According to RPA@PBEsol, Ni3Fe in P63/mmc, #194 (remark: doubtful: it includes the strain energy of another functional's geometry) has a formation energy per atom of -0.11 eV per atom.

At the DFT (r2SCAN) level, UIn in P4/mmm shows a formation energy per atom of -0.01 eV per atom.

According to MACE-MPA-0 (machine-learned potential), Pd3Cu2 in R-3m, #166 has a VRH shear modulus G of 52.51 GPa, a Hill Young's modulus EH of 140.3 GPa, a single-crystal elastic constant C11 of 230.0 GPa, a single-crystal elastic constant C12 of 106.9 GPa, a single-crystal elastic constant C13 of 90.70 GPa and a single-crystal elastic constant C33 of 250.0 GPa.

At the DFT (r2SCAN) level, ordered In0.4Al0.6P in R3m, #160 (-1.5% equibiaxial strain in (10-10)) shows an effective mass of electrons of 0.36 m0.

According to DFT (PBEsol), 8H-SiC in P63mc (-1.6% biaxial strain in the (11-20) plane) has a directionally averaged hole effective mass (harmonic mean) of 0.587 m0, a strain-induced change in total energy of 9.972 meV per atom and an avg. in-plane stress (+ = tension) of -9.034 GPa. When unstrained SiC (6H, P63mc) is measured, the hole mass is 1 m_e.

According to DFT (r2SCAN), CdHgZn6Te8 in Cm (+3% uniaxial strain along [010]) has a longest Cd bond length in the first coordination shell of 2.822 angstrom and a mean transverse normal strain of -0.860 %.

According to rev-vdW-DF2, Hf2VS4Te2 in Cm, #8 has a computed E_gap of 0.00 eV.

At the DFT (PBEsol) level, Ba6Zn2AgIn3 in Immm, #71 shows a formation energy per atom of -0.28 eV per atom.

At the TASK level, iron(III) iodide in R-3, #148 shows a net magnetization of 1.25 Bohr magnetons per atom.

According to DFT-LDA, molybdenum triselenide in Cmcm, #63 has a formation energy per atom of -0.02 eV per atom.

According to DFT (r2SCAN), Ru12Al2Ga in I4/m, #87 has a cell volume per atom of 13.7 Å³ per atom.

According to SevenNet-l3i5+D3(BJ) (machine-learned potential), In4AlPAs4 in Cm (+2% biaxial strain in the (001) plane, other dimensions held) has a strain-induced change in total energy of 8.483 meV per atom and an avg. in-plane stress (+ = tension) of 2.441 GPa.

According to DFT (r2SCAN), Pd7Al in I4/mmm, #139 (+1.6% equibiaxial strain in (001)) has a cell volume per atom of 14.8 Å³ per atom.

According to HSE12s, PuIr3B2 in P6/mmm, #191 (+0.8% equibiaxial strain in (0001)) has a cell volume per atom of 13.4 Å³ per atom.

At the DFT (r2SCAN) level, Mo4W5 in C2/m (-3% biaxial strain in the (001) plane) shows a unit-cell parameter a of 9.200 angstrom, a b-axis length of 4.342 angstrom, a c of 8.248 angstrom, a mass per unit volume of 15.73 g/cm^3, a ⟨dNN⟩ of 2.658 angstrom and a shortest bond length from Mo to its first coordination sphere of 2.654 angstrom.

According to r2SCAN+D4, B8 barium oxide (-2% equibiaxial strain in (10-10)) has a cell volume per atom of 19.9 Å³ per atom.